With r²SCAN+rVV10, we obtain for Na3MgIn3I8 in R-3m an EFG tensor eigenvalue Vzz for Na of 0.159 ×10²¹ V/m², an EFG asymmetry (Na) of 0.45, an absolute value of the nuclear quadrupole coupling constant of sodium of 0.399 MHz, a highest Na NQR frequency of 0.206 MHz, an EFG tensor eigenvalue Vzz for Mg of 0.019 ×10²¹ V/m² and an EFG asymmetry (Mg) of 0.00.
Calculations on C4H10Cl2N10Zn in C2/c with r²SCAN+rVV10 yield an EFG tensor eigenvalue Vzz for Zn of -4.31 ×10²¹ V/m², an EFG asymmetry (Zn) of 0.65, an absolute value of the nuclear quadrupole coupling constant of zinc of 12.7 MHz, a highest Zn NQR frequency of 3.56 MHz, an EFG tensor eigenvalue Vzz for Cl of 9.57 ×10²¹ V/m² and an EFG asymmetry (Cl) of 0.05.